DFT results

When AlTa$_{3}$N$_{6}$ [P2$_{1}$/c] is calculated with r²SCAN, the mass density is 8.50 g/cm³, the ΔE vs. competing phases is 113 meV per atom and the cohesion energy is 6.85 eV/atom.